InO3Sb (space group #160) by MS-B86bl => volume per atom 16.4 Å3/atom